r2SCAN meta-GGA predicts that the Sc<sub>Ba</sub> defect (site 1 of 3) in Ta<sub>4</sub>Ba<sub>5</sub>O<sub>15</sub> (P-3m1) (1 in 5) (remark: doubtful: the result may have an error that comes from the set-up or the analysis) has a ⟨d⟩ from the doped site to its 12 NNs of 2.741 Å.